Computed values

r2SCAN and r2SCAN+rVV10 predicts that AlIn₂As₃ in I4̄m2, #119 has a high-frequency dielectric constant of 10.6, an ionic dielectric constant of 2.54, a RI of 3.25, a linear birefringence of 0.019, an optical reflectivity at photon energies below Eg of 0.280 and an electronic polarizability of 28.5 Å³ per formula unit.